## HfMoO4F2 in Pmmm, at 2 GPa
DFT-LDA results
density of states within about 0.2 eV of the Fermi energy: 0.244 states/eV per atom

## TiOs in Pm-3m, on the lattice of HfOs
rSCAN results
density of states within about 0.2 eV of the Fermi energy: 0.160 states/eV per atom
⟨vF⟩: 6.112 10⁵ m/s

## Ca2AgAuP2 in No. 187
GGA-PBE results
remark: doubtful
density of states within about 0.2 eV of the Fermi energy: 0.037 states/eV per atom

## TaWCP in No. 156
SCAN results
density of states within about 0.2 eV of the Fermi energy: 0.880 states/eV per atom
⟨vF⟩: 2.689 10⁵ m/s